Q: What does r2SCAN meta-GGA give for Sc2Zn in I4/mmm?
A: The electronic density of states near the Fermi level (within about 0.2 eV) is 1.233 states/eV per atom and the Fermi-surface average of vF is 2.041 10⁵ m/s.

Q: What does HSE06 hybrid DFT give for a neutral vacancy on the strontium sublattice in SrMgPt2Si2 in P-3m1 (54-atom cell, from the pure elements) (remark: doubtful: it includes the strain energy of another functional's geometry)?
A: The energy of formation is 3.82 eV.

Task: estimate the PBEsol+D3(BJ) result for Rb2GeClBr3 in Immm.
Answer: harmonic average of the effective mass of holes over crystal directions 0.119 m₀, VRH shear modulus G 8.78 GPa, Young's modulus (Voigt–Reuss–Hill average) 23.31 GPa, Poisson's ratio (Hill) 0.328, vL (polycrystal) 3.006 km/s and polycrystalline transverse sound velocity 1.521 km/s

Q: What does r2SCAN+SOC give for ordered Sc5Sb1.5As1.5 in P-62m?
A: The electronic density of states near the Fermi level (within about 0.4 eV) is 0.745 states/eV per atom.

Task: estimate the HSE06 hybrid DFT result for Cs2MgMnF6 in P4/mmm.
Answer: magnetic moment 0.50 Bohr magnetons per atom

Q: What does PET-OMat-S (machine-learned potential) give for a neutral titanium antisite on the zinc site in ordered Hf0.5Ti0.5Zn in P4/mmm (32-atom cell, from the pure elements)?
A: The energy of formation is 0.64 eV.

Task: estimate the DFT-LDA result for a neutral tin antisite on the tantalum site (site 1 of 2) in Ta3Sn in P4/mmm (32-atom cell, Sn-rich) (remark: doubtful: it includes the strain energy of another functional's geometry).
Answer: energy of formation 0.72 eV

Q: What does HISS give for the (010) surface of Rh5Cu in C2/m (5.6 Å film)?
A: The work function is 4.88 eV.

Task: estimate the MACE-MPA-0 (machine-learned potential) result for ZrCoZn in P-62m.
Answer: average volume per atom 15.6 Å³/atom

Task: estimate the DFT (PBEsol) result for the (010) surface of Mg2La3Pt2AuIn in Amm2 (6.6 Å film).
Answer: surface energy σ 1.19 J/m^2

Q: What does MS0 give for Li2AcBS4(100) surface in I-42m (12.6 Å film)?
A: The VBM depth below vacuum is 6.23 eV.

Q: What does r2SCAN meta-GGA give for MnCo2 in Cmcm?
A: The electronic density of states near the Fermi level (within about 0.2 eV) is 1.096 states/eV per atom.

Task: estimate the rev-vdW-DF2 result for YScInAl(110) surface in F-43m (10.0 Å film).
Answer: work function 3.74 eV

Q: What does HSE06 hybrid DFT give for Ag5Cu3(100) surface in I4mm (5.9 Å film) (remark: doubtful: it includes the strain energy of another functional's geometry)?
A: The surface energy σ is 0.97 J/m^2.

Task: estimate the MACE-MPA-0 (machine-learned potential) result for Ta5Nb2Co6 in R-3m.
Answer: lowest optical phonon frequency at Γ (imaginary shown as negative) 65.72 cm^-1

Task: estimate the r2SCAN meta-GGA result for Pb4CdSe2STe2 in Cm (remark: doubtful).
Answer: me* 0.21 m₀

Q: What does HSE06 hybrid DFT give for V3Ru4Zn in R-3m?
A: The calculated Eg is 0.00 eV.

Task: estimate the DFT-LDA result for a neutral vacancy on the indium sublattice (site 2 of 4) in In2Al2N3Sb in Pm (32-atom cell) (remark: doubtful).
Answer: electronic density of states near the Fermi level (within about 0.4 eV) 0.143 states/eV per atom

Task: estimate the r2SCAN+D3(BJ) result for Mg6PtGa2 in P-62m (remark: doubtful).
Answer: electronic density of states near the Fermi level (within about 0.2 eV) 0.318 states/eV per atom

Q: What does r2SCAN meta-GGA give for Nb substituting for Ru in RuAl2 in Fddd (1 in 8)?
A: The substitutional energy is 2.98 eV.

Q: What does HSE06 hybrid DFT give for MnAlTe4 in P2/m?
A: The largest on-site spin moment is 3.908 μB.

Task: estimate the MS-PBEl result for a neutral Si-on-Bi antisite in Sc5Si2Bi in Fmmm (32-atom cell, from the pure elements) (remark: doubtful: it includes the strain energy of another functional's geometry).
Answer: energy of formation 0.08 eV

Task: estimate the r2SCAN meta-GGA result for NbNiCuAl(110) surface in F-43m (8.5 Å film).
Answer: work function 4.65 eV

Q: What does DFT (PBEsol) give for Zn substituting for Ge (site 1 of 2) in HfCo4Ge6 in I-42m (1 in 18)?
A: The electronic density of states near the Fermi level (within about 0.4 eV) is 0.506 states/eV per atom.